Within r2SCAN meta-GGA, Y<sub>2</sub>SiO<sub>4</sub>S in Pbcm is found to have a highest polar longitudinal frequency of 1017 cm-1.
strontium amide (Sr(NH<sub>2</sub>)<sub>2</sub>) in I4<sub>1</sub>/amd was studied in r2SCAN meta-GGA (remark: has imaginary modes), where its highest polar longitudinal frequency equals 3461 cm-1.
Within r2SCAN meta-GGA, boron phosphide (BP) in R-3m is found to have a highest polar longitudinal frequency of 767 cm-1. When BP (F-43m) is measured, the zone-centre LO phonon is 102 meV.
TiP<sub>2</sub>S<sub>6</sub> in R3 was studied in r²SCAN and r²SCAN+rVV10, where its highest polar longitudinal frequency equals 599 cm-1.